Calculated properties

formula & space group & case & theory & remark & result \\
\hline
φ-AgIn$_{2}$(100) slab & - & 6.8 Å thick film & GGA-PBEsol & doubtful & near-Fermi-level density of states (DOS, window half-width ≈ 0.2 eV) 0.460 states/eV per atom \\
InGeGaTe$_{3}$(11$\bar{2}$0) slab & P3m1, No. 156 & 6.3 Å thick film & HSE06 hybrid DFT & - & computed direct gap E$_{g}$,dir 0.684 eV \\
Mg2Pt6B & P4/mmm & - & r2SCAN meta-GGA & - & a-axis length 4.149 Å; c lattice constant 7.743 Å \\
La$_{3}$ScPd$_{12}$ & P4/mmm, No. 123 & point defect V$_{Pd}^{0}$ (site 3 of 5), 32-atom supercell, referenced to the pure elements & r2SCAN+SOC & doubtful: it includes the strain energy of another functional's geometry & E$_{f}$ 1.33 eV \\
BaAl$_{2}$Ge$_{2}$ & I4/mmm, No. 139 & - & GGA-PBEsol & - & ΔH$_{f}$ -0.42 eV/atom \\
Y$_{2}$PdAs$_{2}$(10$\bar{1}$0) slab & P6$_{3}$mc, No. 186 & 14.7 Å thick film & r2SCAN+D3(BJ) & - & near-Fermi-level density of states (DOS, window half-width ≈ 0.2 eV) 0.216 states/eV per atom \\
Cu$_{2}$Sb$_{2}$S$_{5}$ & C2/m, No. 12 & nanosheet, 1-layer-thick film & r2SCAN+D3(BJ) & - & work function Φ 5.96 eV \\
Ta$_{2}$TiSiC$_{4}$ & P3m1, No. 156 & point defect Sc$_{Ta}$ (site 1 of 2), 1 in every 8 substituted & r2SCAN meta-GGA & - & a-axis length 3.301 Å; c lattice constant 11.05 Å; mean distance between the dopant and its 4 nearest neighbours 2.157 Å; relative change in volume per atom 0.737 % \\